Compound; System; Theory; Remark; Energy relative to the start at s = 2.3 Å [meV per 5-atom cell]; Energy relative to the start at s = 2.62 Å [meV per 5-atom cell]; Energy relative to the start at s = 2.94 Å [meV per 5-atom cell]; Energy relative to the start at s = 3.26 Å [meV per 5-atom cell]; Energy relative to the start at s = 3.58 Å [meV per 5-atom cell]; Energy relative to the start at s = 3.92 Å [meV per 5-atom cell]
monolayer Ga₂S₃ in the α-In₂Se₃ structure; at -1% biaxial strain, uniform polarization reversal at fixed lattice, starting with the fourfold metal below and sixfold above, s is the path length over all atoms; r2SCAN+rVV10; not checked against measurements; 105.0; 89.5; 62.5; 31.9; 8.8; 0